DFT results

bare Cu(111), Cl atom (bonded to C; one of 2 alike) of intact adsorbed CCl4, coverage 1.14 per nm² by r²SCAN on r²SCAN+rVV10 geometries (remark: at best metastable, as a reacted form is lower) -> Cl Bader charge (ground state) -0.12 e, spread of initial-state Cl 2p3/2 binding-energy shifts over like sites (maximum minus minimum) 0.10 eV
clean m-ZrO2(-111), Cl atom (in Cl3Ti; bonded to Ti) of the adsorbed product of the step TiCl3* → TiCl2* + Cl* (earlier: TiCl4 dissociates at its bond to Cl), surface concentration Γ = 0.75 nm⁻² by r²SCAN on r²SCAN+rVV10 geometries (remark: the product may have lower forms) -> Cl Bader charge (ground state) -0.57 e, Bader charge of Cl with the core hole (hole charge included) 0.10 e, number of electrons gained by the adsorbate on core-hole formation from Bader analysis, which overestimates the charge transfer 0.34